Simulation summary

B20 PtAl (P213), Cd substituting for Al, 1 in 16 by DFT (PBEsol) -> substitution energy 2.08 eV
cubic ReO3 (Pm-3m), W substituting for Re, 1 in 8 by DFT (r2SCAN) (remark: doubtful) -> substitution energy -2.23 eV
NbWTe4 (Cm), sheet, 3 layers by rVV10 -> density of states within about 0.2 eV of the Fermi level 0.546 states/eV per atom
PdNiInSb (Pmn21), (100) surface, 5.5 Å film by r2SCAN+rVV10 -> density of states within about 0.2 eV of the Fermi level 0.561 states/eV per atom